First-principles data

low-density a-InGaZnO$_{4}$ (ρ = 5.24 g/cm³), O atom (neighbours Ga at 1.75 Å (which has 4 O), Zn at 1.90 Å (4 O), In at 2.16 Å (4 O); 3.3 Å from the defect) at an O vacancy with one H 2.5 Å away (charge -1; as H on metal; the missing O was bonded to 2 In and 2 Zn; the metals nearest to the vacant site are In at 1.7 Å, Zn at 1.8 Å, In at 2.1 Å, Zn at 2.3 Å and Ga at 3.4 Å) / LAK on r2SCAN geometries (remark: such values missed their lab check; a learned potential made the glass; it may ionize in a larger cell; metals trap two of the electrons, and in HSE06 such forms are almost never as stable as charge +1) / C_Q (e²qQ/h) of ¹⁷O: 4.29 MHz / electric field gradient asymmetry parameter: 0.60
RhSi [Pnma], Al$_{Rh}$ defect, chemical potentials bounded by the elemental phases or spontaneous vacancy formation, competing compounds not considered / optB86b-vdW on r2SCAN geometries (remark: not checked against measurements) / Al impurity formation energy in the Rh-rich limit, referenced to bulk Al: 1.59 eV / Al impurity formation energy in the Si-rich limit, referenced to bulk Al: 0.02 eV
the gas-phase dissociative electron attachment e⁻ + Nb(O)HEt2 → Nb(O)HEt + C2H5⁻ / B2GP-PLYP-D3(BJ)//ωB97X-D3(BJ) (remark: not checked against measurements) / 0 K thermochemical threshold energy: 3.20 eV
pre-reactive complex in the gas-phase reaction of ReCl$_{5}$ with (CH$_{3}$)$_{3}$CNH$_{2}$ forming Re((CH$_{3}$)$_{3}$CNH)Cl$_{4}$ and HCl, multiplicity = 3 / ωB97X-V / Hirshfeld charge of the first reactant fragment: -0.25 e / net unpaired spin population on the atoms from the first reactant: 1.98
dissociation of adsorbed O$_{2}$ into 2 O adatoms on Ir(211) with CH$_{2}$CHCH$_{2}$ preadsorbed at 1.8 nm⁻², cell cross-section 1.09 nm^2 / harmonic transition-state theory on optB88-vdW//rev-vdW-DF2 (remark: the same calculation in rev-vdW-DF2 missed its lab check on clean surfaces' barriers; any barrier to entering the layer is left out; no saddle was found on the path) / log10 of the probability of reaction per impinging gas molecule at 300 °C, provided the layer does not block it: 0.0
amorphous GeSe2, one HCl molecule, at one cell's bottleneck, centred 2.49 Å from the nearest atom of the undisturbed glass, closest contact H to Se 2.13 Å / r2SCAN+rVV10 (remark: not checked against measurements; a learned potential made the glass; one of the path's saddles is unconfirmed, so the barrier may be too low) / activation energy for permeation, from the gas phase to the top of the easiest path through the glass: 0.51 eV / activation energy for diffusion, from the most stable site to the top of the easiest path through the glass: 0.97 eV / zero-point vibrational energy correction to the permeation barrier height: 0.04 eV
[Au(NO$_{3}$)(OH)(H$_{2}$O)$_{2}$]⁺ in aqueous solution, square planar, singlet, ligand bound by 1 O; ligand, in any protonation state: nitrate / B3LYP-D4/C-PCM with no outer waters / harmonic wavenumber of the highest-frequency mode: 3740 cm^-1
amorphous indium zinc oxide with an atomic In:Zn ratio of 1:2, O atom (bonded to 1 In and 3 Zn; 3.40 Å from the defect) at an O vacancy (charge 0; the missing O was bonded to 2 In and 2 Zn; nearest metals In at 1.5 Å, Zn at 1.9 Å, Zn at 2.4 Å, In at 2.5 Å and Zn at 2.9 Å) / DFT (r2SCAN) (remark: such values missed their lab check; a learned potential made the glass; includes a lasting rearrangement of the glass; the sign means little, as η is near 1) / C_Q (e²qQ/h) of ¹⁷O: -2.61 MHz / electric field gradient asymmetry parameter: 0.91
abstraction Ga(C$_{2}$H$_{5}$)$_{3}$(g) + CF$_{3}$(g) → Ga(CH$_{3}$CH)(C$_{2}$H$_{5}$)$_{2}$(g) + CHF$_{3}$(g) / r2SCAN-D4//ωB97X-D3(BJ) / H(products) − H(reactants) at 298 K: -49.2 kJ/mol
a regular Si-O bond near the interface of monoclinic HfO2(001) on amorphous SiO2, 0.6 Å into the amorphous SiO2 from interface 2, total charge 0, reaction: Si-O + H2 → Si-H + H-O / DFT (r2SCAN) (remark: one path at one site in one model; the bonds that change differ from those named; only H's modes are counted; not checked against measurements) / ΔE$_{ZPE}$‡ (forward, H): 0.133 eV / zero-point correction to the forward migration or reaction barrier for ²H: 0.094 eV / ZPE correction to the reverse activation energy (H): -0.111 eV / zero-point energy correction to the reverse barrier for deuterium: -0.078 eV / ZPE correction to ΔE$_{rxn}$ with ordinary hydrogen (protium): 0.244 eV / zero-point vibrational energy (ZPVE) correction to the energy of reaction, deuterium case: 0.173 eV
pristine rhodium (111) substrate, Cl atom (bonded to 3 Rh of the surface; one of 2 alike) of the adsorbed product of the step SiH2Cl* → SiH2* + Cl* (earlier: SiH2Cl2 dissociates at its bond to Cl), surface coverage 1.01 nm⁻² / r2SCAN+rVV10 (remark: the product may have lower forms) / shortest Cl–Rh bond length to the surface: 2.39 Å / maximum Cl–Rh bond distance to the substrate: 2.49 Å / height along the surface normal, measured from the adsorbate-free slab's topmost heavy atom: 1.9 Å
InN(0001) with adsorbed H, reaction H2O(g) + H* → OH* + H2(g) (exchange with a surface group; the molecule's H atom bonds to the surface group's H atom, and the rest of the molecule stays on the surface) at a surface In atom, 75% H coverage of the top-layer atoms, lateral cell area 1.30 nm² / transition-state theory on HSE06-D3(BJ)//r2SCAN+rVV10 (remark: not checked against measurements) / base-10 logarithm of the per-site rate (s⁻¹, per free site) of barrier crossing from the gas at 1 Torr and 550 °C: 4.7 / base-10 logarithm of the per-site rate (s⁻¹, per free site) of barrier crossing from the gas at 1 Torr and 700 °C: 4.5 / log10 of the surface reaction rate constant in s⁻¹, starting from the adsorbed state, at 400 °C: 7.6 / log10 of the surface reaction rate constant in s⁻¹, starting from the adsorbed state, at 550 °C: 8.5 / log10 of the surface reaction rate constant in s⁻¹, starting from the adsorbed state, at 700 °C: 9.2